Calculated properties

According to r2SCAN with semicore states, a Ga atom (bonded to 4 O at 1.82 to 1.93 Å) in amorphous phase of InGaZnO4 (3 K/ps quench) (pristine, quenched model 2) (remark: such values missed their lab check; a learned potential made the glass) has a quadrupole coupling C_Q of ⁷¹Ga of 16.9 MHz. According to LAK on r2SCAN geometries, a Ga atom (bonded to 5 O and 1 H; to 5 O without the defect; 1.96 Å from the defect) at an O vacancy holding two H (charge 0; as two H on metals; the missing O was bonded to 1 Ga and 3 Zn; nearest metals Zn at 1.7 Å, Zn at 1.9 Å, Zn at 1.9 Å, Ga at 2.4 Å and In at 3.5 Å) in amorphous phase of In-Ga-Zn-O with 1:2:1 cation stoichiometry (remark: such values missed their lab check; a learned potential made the glass; includes a lasting rearrangement of the glass) has a quadrupole coupling C_Q of ⁷¹Ga of 23.1 MHz. At the LAK on r2SCAN geometries level, a Ga atom (bonded to 4 O; 3.27 Å from the defect) at an O vacancy (charge 0; the missing O was bonded to 3 Ga; nearest metals Ga at 1.3 Å, Ga at 1.7 Å, Ga at 3.0 Å, Ga at 3.2 Å and Ga at 3.3 Å) in Ga2O3 in the amorphous state (remark: such values missed their lab check; a learned potential made the glass; includes a lasting rearrangement of the glass) shows a quadrupole coupling C_Q of ⁷¹Ga of -8.7 MHz. At the LAK on r2SCAN geometries level, a Ga atom (bonded to 4 O at 1.82 to 1.99 Å) in amorphous phase of In-Ga-Zn-O with 1:3:2 cation stoichiometry (pristine, quenched model 5) (remark: such values missed their lab check; a learned potential made the glass) shows a quadrupole coupling C_Q of ⁷¹Ga of 25.5 MHz. At the LAK on r2SCAN geometries level, a Ga atom (neighbours O at 1.83, 1.84 and 1.85 Å; H at 1.62 Å; nearest metal Ga at 3.08 Å; 1.62 Å from the defect) at an O vacancy holding one H (charge -1; as H on metal; the missing O was bonded to 2 Ga and 1 Zn; nearest metals In at 1.8 Å, Zn at 2.1 Å, Ga at 2.7 Å, In at 3.0 Å and Ga at 3.1 Å) in amorphous phase of In-Ga-Zn-O with 1:1:2 cation stoichiometry (remark: such values missed their lab check; a learned potential made the glass; it may ionize in a larger cell; metals trap two of the electrons, and in HSE06 such forms are almost never as stable as charge +1) shows a quadrupole coupling C_Q of ⁷¹Ga of -13.3 MHz and a field-gradient asymmetry η of 0.55. At the LAK on r2SCAN geometries level, a Ga atom (bonded to 4 O; 3.73 Å from the defect) at interstitial H (charge +1; as a hydroxyl; nearest metals Zn at 2.6 Å, In at 2.6 Å, In at 2.6 Å, Zn at 3.0 Å and Ga at 3.0 Å) in amorphous phase of In-Ga-Zn-O with 2:1:1 cation stoichiometry (remark: such values missed their lab check; a learned potential made the glass) shows a quadrupole coupling C_Q of ⁷¹Ga of -17.5 MHz. At the r²SCAN level, a Ga atom (bonded to 4 O; 3.25 Å from the defect) at an O vacancy (charge +2; the missing O was bonded to 1 In, 1 Ga and 2 Zn; nearest metals Zn at 2.3 Å, In at 2.7 Å, Zn at 2.7 Å, Ga at 2.9 Å and Ga at 3.3 Å) in amorphous phase of In-Ga-Zn-O with 3:1:2 cation stoichiometry (remark: such values missed their lab check; a learned potential made the glass) shows a quadrupole coupling C_Q of ⁷¹Ga of 11.6 MHz and a field-gradient asymmetry η of 0.65. At the LAK on r2SCAN geometries level, a Ga atom (bonded to 4 O; 3.17 Å from the defect) at an O vacancy holding one H (charge +1; as H on metal; the missing O was bonded to 3 In; nearest metals In at 2.1 Å, In at 2.1 Å, In at 2.1 Å, Ga at 3.5 Å and In at 3.8 Å) in amorphous In-Ga-Zn oxide (In:Ga:Zn = 3:1:1) (remark: such values missed their lab check; a learned potential made the glass) shows a quadrupole coupling C_Q of ⁷¹Ga of -18.5 MHz. According to r²SCAN, a Ga atom (bonded to 5 O at 1.86 to 2.02 Å) in amorphous gallium-zinc oxide (5:1 Ga:Zn) (pristine, quenched model 1) (remark: such values missed their lab check; a learned potential made the glass) has a quadrupole coupling C_Q of ⁷¹Ga of 15.1 MHz and a field-gradient asymmetry η of 0.62. According to LAK on r2SCAN geometries, a Ga atom (bonded to 4 O; 2.71 Å from the defect) at an O vacancy (charge +2; the missing O was bonded to 2 In and 1 Ga; nearest metals Ga at 2.5 Å, In at 2.5 Å, In at 2.6 Å, Ga at 2.7 Å and In at 3.4 Å) in amorphous indium-gallium oxide (1:1 In:Ga) (remark: such values missed their lab check; a learned potential made the glass; the sign means little, as η is near 1) has a quadrupole coupling C_Q of ⁷¹Ga of 14.2 MHz. According to LAK on r2SCAN geometries, a Ga atom (neighbours O at 1.84, 1.86, 1.87, 1.88 and 2.14 Å; nearest metal Zn at 3.05 Å; 2.36 Å from the defect) at interstitial H (charge +1; as a hydroxyl; nearest metals Ga at 2.4 Å, In at 2.4 Å, Zn at 2.5 Å, Ga at 2.6 Å and Ga at 2.9 Å) in amorphous In-Ga-Zn oxide (In:Ga:Zn = 2:3:1) (remark: such values missed their lab check; a learned potential made the glass) has a quadrupole coupling C_Q of ⁷¹Ga of -8.3 MHz and a field-gradient asymmetry η of 0.57. At the LAK on r2SCAN geometries level, a Ga atom (bonded to 6 O; 3.52 Å from the defect) at interstitial H (charge -1; as H on metal; nearest metals Ga at 1.6 Å, In at 2.5 Å, Ga at 3.0 Å, Ga at 3.2 Å and Ga at 3.5 Å) in amorphous In-Ga oxide (In:Ga = 1:5) (remark: such values missed their lab check; a learned potential made the glass; usually not the lowest form at this charge) shows a quadrupole coupling C_Q of ⁷¹Ga of -12.8 MHz. At the HSE06 on r2SCAN geometries level, a Ga atom (bonded to 5 O; 3.86 Å from the defect) at interstitial H (charge -1; as a hydroxyl; nearest metals Ga at 2.4 Å, Ga at 2.4 Å, Ga at 2.5 Å, In at 2.7 Å and In at 2.9 Å) in amorphous phase of In-Ga-Zn-O with 1:4:1 cation stoichiometry (remark: such values missed their lab check; a learned potential made the glass; metals trap two of the electrons, and in HSE06 such forms are almost never as stable as charge +1; includes a lasting rearrangement of the glass) shows a quadrupole coupling C_Q of ⁷¹Ga of 10.2 MHz.